## Ge2Si (space group C2/m, #12), -0.5% biaxial strain in the (001) plane
B3PW91 results
theoretical band gap: 1.47 eV

## GeO (space group Cmc21)
HSE06@PBE results
theoretical band gap: 2.72 eV

## HFeO2 (space group P-1), at 6 GPa
hybrid DFT (HSE06) results
theoretical band gap: 3.28 eV

## Fe2CoPt (space group Pmmm)
DFT (PBEsol) results
theoretical band gap: 0.00 eV